DFT results

Task: estimate the PBEsol result for niobium substituting for zinc (Nb$_\text{Zn}$) (site 4 of 5) in 15R-ZnS (20% Nb-doped) (remark: doubtful: the cell isn't fully relaxed).
Answer: total spin magnetic moment of the cell 0.060 μ_B and maximum spin magnetic moment on a single atom 0.043 μ_B

Task: estimate the PBEsol+U result for Bi substituting for V in ilmenite-type CuVO3 (space group R-3) (1 in 8).
Answer: total spin magnetic moment of the cell 2 μ_B and maximum spin magnetic moment on a single atom 0.458 μ_B

Q: What does PBEsol give for Na substituting for Al in chalcopyrite AgAlS2 (space group I-42d) (1 in 8) (remark: doubtful: the moment doesn't fit the electron count, so bands are partly filled on this k-mesh)?
A: The total spin magnetic moment of the cell is 1.728 μ_B and the maximum spin magnetic moment on a single atom is 0.122 μ_B.

Q: What does r²SCAN+D3(BJ)-ATM give for a neutral indium vacancy (V$_\text{In}$) (site 2 of 4) in In$_4$Ga$_2$Se$_5$S (space group No. 156) (36-atom supercell)?
A: The total spin magnetic moment of the cell is 0.998 μ_B and the maximum spin magnetic moment on a single atom is 0.204 μ_B.

Task: estimate the PBEsol result for lead substituting for gallium (Pb$_\text{Ga}$) (site 1 of 2) in In$_3$GaAs$_4$ (space group No. 8) (1/6 substitution) (remark: doubtful).
Answer: total spin magnetic moment of the cell 0.374 μ_B and maximum spin magnetic moment on a single atom 0.044 μ_B

Task: estimate the r²SCAN+D3(BJ) result for a neutral niobium self-interstitial (Nb$_\text{i}$) in Ag$_3$NbSe$_2$Te$_2$ (space group No. 35) (32-atom supercell).
Answer: total spin magnetic moment of the cell 1 μ_B and maximum spin magnetic moment on a single atom 0.572 μ_B

Task: estimate the mBEEF result for platinum substituting for rhodium (Pt$_\text{Rh}$) in BiRhF$_6$ (space group No. 148) (1/4 substitution).
Answer: total spin magnetic moment of the cell 0.999 μ_B and maximum spin magnetic moment on a single atom 0.688 μ_B

Task: estimate the PBEsol+U result for chromium substituting for zirconium (Cr$_\text{Zr}$) in cubic BaZrO$_3$ (25% Cr-doped).
Answer: total spin magnetic moment of the cell 2 μ_B and maximum spin magnetic moment on a single atom 2.453 μ_B

Task: estimate the r2SCAN result for chromium substituting for aluminum (Cr$_\text{Al}$) in cubic double perovskite Sr$_2$AlNbO$_6$ (1/4 substitution).
Answer: total spin magnetic moment of the cell 3 μ_B and maximum spin magnetic moment on a single atom 2.431 μ_B

Q: What does r2SCAN give for a neutral bromine vacancy (V$_\text{Br}$) in Rb$_2$CdCl$_2$Br$_2$ (space group No. 139) (35-atom supercell) (remark: doubtful)?
A: The total spin magnetic moment of the cell is 0.500 μ_B and the maximum spin magnetic moment on a single atom is 0.116 μ_B.

Task: estimate the HLE17 result for nitrogen substituting for oxygen (N$_\text{O}$) (next to 6 Ca) in Ca$_3$MgO$_4$ (space group No. 123) (1/16 substitution).
Answer: total spin magnetic moment of the cell 1 μ_B and maximum spin magnetic moment on a single atom 0.640 μ_B

Task: estimate the r²SCAN+rVV10 result for arsenic substituting for tellurium (As$_\text{Te}$) (site 2 of 3) in MoTe$_2$ (space group No. 187) (4.17% As-doped) (remark: doubtful).
Answer: total spin magnetic moment of the cell 1 μ_B

Task: estimate the TASK result for antimony substituting for silicon (Sb$_\text{Si}$) in Sr$_3$SiO$_5$ (space group No. 130) (1/4 substitution).
Answer: total spin magnetic moment of the cell 0.999 μ_B and maximum spin magnetic moment on a single atom 0.243 μ_B

Task: estimate the r2SCAN result for iron substituting for hafnium (Fe$_\text{Hf}$) in tetragonal HfO$_2$ (25% Fe-doped).
Answer: total spin magnetic moment of the cell 4 μ_B and maximum spin magnetic moment on a single atom 3.204 μ_B

Q: What does PBEsol give for neutral interstitial hydrogen (H$_\text{i}$) in KAg$_3$CdC$_6$N$_6$ (space group No. 149) (34-atom supercell) (remark: doubtful: the cell isn't fully relaxed)?
A: The total spin magnetic moment of the cell is 0.999 μ_B and the maximum spin magnetic moment on a single atom is 0.183 μ_B.

Task: estimate the PBEsol result for carbon substituting for oxygen (C$_\text{O}$) (site 3 of 3) in Ta$_2$O$_5$ (space group No. 59) (5% C-doped) (remark: doubtful).
Answer: total spin magnetic moment of the cell 0.125 μ_B and maximum spin magnetic moment on a single atom 0.063 μ_B

Q: What does PBEsol give for Pb substituting for Ga (site 2 of 4) in In2Ga4P5As (space group P3m1) (6.25% Pb) (remark: doubtful: the moment doesn't fit the electron count, so bands are partly filled on this k-mesh)?
A: The total spin magnetic moment of the cell is 0.556 μ_B and the maximum spin magnetic moment on a single atom is 0.068 μ_B.

Task: estimate the HSE06 result for a neutral arsenic vacancy (V$_\text{As}$) (next to 3 Sc and 3 Y) in Y$_5$Sc$_3$As$_8$ (space group No. 166) (32-atom supercell) (remark: doubtful).
Answer: total spin magnetic moment of the cell 0.000 μ_B and maximum spin magnetic moment on a single atom 0.000 μ_B

Q: What does mBEEF give for germanium substituting for phosphorus (Ge$_\text{P}$) in AgPS$_4$ (space group No. 2) (1/6 substitution) (remark: doubtful: the moment doesn't fit the electron count, so bands are partly filled on this k-mesh)?
A: The total spin magnetic moment of the cell is 0.750 μ_B and the maximum spin magnetic moment on a single atom is 0.130 μ_B.

Q: What does LDA give for a neutral Ni-on-Sn antisite in UNi4Sn (space group F-43m) (24-atom cell) (remark: doubtful)?
A: The total spin magnetic moment of the cell is 0.021 μ_B.

Q: What does r2SCAN give for scandium substituting for zirconium (Sc$_\text{Zr}$) (site 2 of 2) in Sr$_2$Zr$_3$O$_8$ (space group No. 12) (1/6 substitution)?
A: The total spin magnetic moment of the cell is 1 μ_B and the maximum spin magnetic moment on a single atom is 0.180 μ_B.

Q: What does r2SCAN give for a neutral F vacancy in Li2CrO2F (space group P-3m1) (24-atom cell) (remark: not the ground state; doubtful: the cell isn't fully relaxed)?
A: The total spin magnetic moment of the cell is 13 μ_B and the maximum spin magnetic moment on a single atom is 2.604 μ_B.

Task: estimate the r2SCAN result for carbon substituting for gallium (C$_\text{Ga}$) (site 2 of 2) in CaGa$_4$O$_7$ (space group No. 15) (1/8 substitution).
Answer: total spin magnetic moment of the cell 1 μ_B and maximum spin magnetic moment on a single atom 0.141 μ_B

Q: What does r2SCAN give for Ag substituting for Rh in Rh2Pd13 (space group P-1) (1 in 4) (remark: doubtful: a missing or small moment may come from starting with too little spin, or none)?
A: The total spin magnetic moment of the cell is 0.006 μ_B and the maximum spin magnetic moment on a single atom is 0.009 μ_B.

Q: What does LDA+U give for a neutral oxygen self-interstitial (O$_\text{i}$) in MnVP$_2$O$_8$F$_2$ (space group No. 2) (28-atom supercell)?
A: The total spin magnetic moment of the cell is 8 μ_B and the maximum spin magnetic moment on a single atom is 3.723 μ_B.

Task: estimate the rVV10 result for silicon substituting for nitrogen (Si$_\text{N}$) in H$_6$NC$_2$OCl (space group No. 11) (1/4 substitution).
Answer: total spin magnetic moment of the cell 1 μ_B and maximum spin magnetic moment on a single atom 0.223 μ_B

Q: What does HSE06 give for Ni substituting for In (3-fold site) in In3Se4 (space group R-3m) (1 in 12) (remark: doubtful)?
A: The total spin magnetic moment of the cell is 1.403 μ_B.

Q: What does GAM give for a neutral cesium vacancy (V$_\text{Cs}$) in CsKCl$_2$F$_2$ (space group No. 107) (30-atom supercell)?
A: The total spin magnetic moment of the cell is 1 μ_B and the maximum spin magnetic moment on a single atom is 0.119 μ_B.

Q: What does LDA give for Cd substituting for Al in ZnAl2O4 spinel (space group Fd-3m) (1 in 16)?
A: The total spin magnetic moment of the cell is 0.999 μ_B and the maximum spin magnetic moment on a single atom is 0.114 μ_B.

Q: What does r²SCAN+rVV10 give for platinum substituting for tin (Pt$_\text{Sn}$) in hexagonal Fe$_3$Sn (1/6 substitution) (remark: doubtful)?
A: The total spin magnetic moment of the cell is 47.53 μ_B.

Q: What does r²SCAN+rVV10 give for ruthenium substituting for germanium (Ru$_\text{Ge}$) (6-fold site) in Ge$_3$N$_4$ (space group No. 141) (1/12 substitution)?
A: The total spin magnetic moment of the cell is 2 μ_B and the maximum spin magnetic moment on a single atom is 1.276 μ_B.

Task: estimate the r2SCAN result for molybdenum substituting for mercury (Mo$_\text{Hg}$) in cinnabar (HgS) (space group No. 154) (1/12 substitution) (remark: doubtful: the moment doesn't fit the electron count, so bands are partly filled on this k-mesh).
Answer: total spin magnetic moment of the cell 2.222 μ_B and maximum spin magnetic moment on a single atom 1.815 μ_B